Calculated properties

r2SCAN+rVV10 run on ScPSe3 (space group R-3) finished: reflection dip wavelength λ_dip = 730 nm, reflectance at the dip = 10 %
r2SCAN meta-GGA run on BaAu (space group Fm-3m) finished: unscreened Drude plasma energy = 4.28 eV, lowest plasmon energy ħω_pl = 2.82 eV, interband threshold energy E_ib = 0.63 eV, photon-energy span of the clear window above the plasmon = 0.78 eV, plasmonic FOM (−Re ε/Im ε) at 633 nm = 1.8, solar absorptivity of the opaque material = 33 %
r2SCAN+rVV10 run on ordered BeBr1.5Cl0.5 (space group Cm) finished: C44 = 6.9 GPa, C55 = 5.6 GPa, C66 = 5.4 GPa, C15 = -2.6 GPa, C25 = 1.8 GPa, C35 = 3.3 GPa
r2SCAN meta-GGA run on ordered BaZn2Sn0.5Si1.5 (space group P4mm) finished: 5p-projected electron count per Sn site in the occupied bands = 3.8, Sn 5p-band center vs. E_F (occupied states) = -2.80 eV, 3p-projected electron count per Si site in the occupied bands = 3.8, Si 3p-band center vs. E_F (occupied states) = -2.97 eV
r2SCAN meta-GGA run on Y3GaC (space group Imma) finished: nearest-neighbour Y–C distance = 2.44 Å, nearest-neighbour Y–Ga distance = 3.07 Å
r2SCAN+rVV10 run on C7H8O5 (space group C2/c) finished: nearest-neighbour C–H distance = 1.09 Å, nearest-neighbour C–O distance = 1.21 Å
r2SCAN+rVV10 run on ordered NbTe1.5Se0.5 (space group P-6m2) finished: plasma frequency = 1.44 eV, v_F,rms = 2.25 ×10⁵ m/s, ρλ = 59.6 ×10⁻¹⁶ Ω m², smallest principal plasma frequency = 0.79 eV, largest principal value of ω_p = 1.67 eV, figure of merit ρλ along the optimal transport axis = 44.6 ×10⁻¹⁶ Ω m²
r2SCAN+rVV10 run on AgInI2 (space group C2/m) finished: enthalpy of formation = -0.36 eV per atom
r2SCAN meta-GGA run on Pd4AuSn (space group C2/m) finished: V_zz at the Sn nucleus = 8.86 ×10²¹ V/m², (V_xx − V_yy)/V_zz at the Sn site = 0.20
r2SCAN meta-GGA run on MgPdCuAu (space group Pmmm) finished: N(E_F) with SOC = 0.20 per eV per atom
r2SCAN+rVV10 shifted to the HSE06 gap run on Tl2PmP2S7 (space group C2/m) finished: refractive index n at 17° from [100] (λ = 589 nm) = 2.46, refractive index along the b axis at 589 nm = 2.58, n at 589 nm along the indicatrix axis 36° from the crystallographic c axis = 2.60
r2SCAN meta-GGA run on Ti2Ni2Al (space group P4/mbm) finished: enthalpy of formation = -0.53 eV per atom